Calculated properties

r2SCAN+rVV10//rev-vdW-DF2 gives the reaction MoCp2* + H* → Mo(Cp)* + CpH* on Mo(110) (remark: the same calculation in rev-vdW-DF2 missed its lab check; the saddle is only one stage's, and another may be higher; DFT didn't follow the whole path) a reaction barrier referenced to the separately adsorbed reactants of 1.78 eV.
rev-vdW-DF2 predicts that the reaction Al(N(CH3)2)3* + Ni(tmeda)Cl2* → Al(N(CH3)2)3Cl* + Ni(tmeda)Cl* on Al/Ni-terminated NiAl(110) (tmeda: tetramethylethylenediamine) (remark: this method missed its lab check; only an estimate, as no saddle converged) has a reaction barrier referenced to the separately adsorbed reactants of 0.42 eV.
RPBE//rev-vdW-DF2 predicts that the reaction Ru(C2H5)Cp(CO)2* + O* → Ru(C2H5)Cp(CO)* + CO2* on Ru(0001) (remark: the saddle is only one stage's, and another may be higher; DFT didn't follow the whole path) has a reaction barrier referenced to the separately adsorbed reactants of 1.62 eV.
rev-vdW-DF2 gives adsorbed NH$_{3}$ + adsorbed Cl → adsorbed NH$_{2}$ + adsorbed HCl on Si-terminated C54-TiSi$_{2}$(111) (remark: this method missed its lab check) a reaction barrier referenced to the separately adsorbed reactants of 1.03 eV.
rev-vdW-DF2 predicts that the reaction Ir(EtCp)(CO)2* + O* → Ir(cyclo[C(CHCH3)CHCHCHCH])(CO)2* + OH* on Ir(111) (remark: this method missed its lab check) has a reaction barrier referenced to the separately adsorbed reactants of 1.15 eV.
optB88-vdW//rev-vdW-DF2 predicts that the reaction ZrI4* + SiCl3* → ZrI3* + SiCl3I* on Si-terminated ZrSi2(021) (axes c < a < b) (remark: the same calculation in rev-vdW-DF2 missed its lab check; close to its periodic image, so may depend on the cell's size; the top lies below the separated reactants or products) has a reaction barrier referenced to the separately adsorbed reactants of 0.66 eV.
optB88-vdW//rev-vdW-DF2 predicts that the reaction MoO2Cl2* + SiCl3* → MoO2Cl* + SiCl4* on Si-terminated Mo3Si(110) (remark: the same calculation in rev-vdW-DF2 missed its lab check) has a reaction barrier referenced to the separately adsorbed reactants of 1.39 eV.
rev-vdW-DF2 gives the reaction SiCH3* + H* → CH4* + Si* on Si-terminated NbSi2(10-12) (remark: this method missed its lab check) a reaction barrier referenced to the separately adsorbed reactants of 2.28 eV.
r2SCAN+rVV10//rev-vdW-DF2 gives the reaction Al(N(CH3)2)* + H* → Al* + HN(CH3)2* on Al/Co-terminated CoAl(110) (remark: the same calculation in rev-vdW-DF2 missed its lab check; the saddle is only one stage's, and another may be higher; DFT didn't follow the whole path; the slab's lower magnetic state isn't used) a reaction barrier referenced to the separately adsorbed reactants of 1.75 eV.
RPBE//rev-vdW-DF2 gives the elementary step MoO(NH)(OH)* + H* → MoO(NH)* + H$_{2}$O* on β-Mo$_{2}$N(001) with mixed Mo/N termination a reaction barrier referenced to the separately adsorbed reactants of 1.31 eV.
r2SCAN+rVV10//rev-vdW-DF2 gives the surface step CH$_{3}$CH(CH)NC(CH$_{3}$)O* + O* → CH$_{3}$CH(C)NC(CH$_{3}$)O* + OH* on the (0001) face of cobalt (remark: the same calculation in rev-vdW-DF2 missed its lab check; its magnetic state may differ from rev-vdW-DF2's) a reaction barrier referenced to the separately adsorbed reactants of 1.40 eV.
r2SCAN+rVV10//rev-vdW-DF2 predicts that the surface step CH$_{2}$NCH* + O* → CH$_{2}$NC* + OH* on the (111) face of copper (remark: the same calculation in rev-vdW-DF2 missed its lab check) has a reaction barrier referenced to the separately adsorbed reactants of 0.75 eV.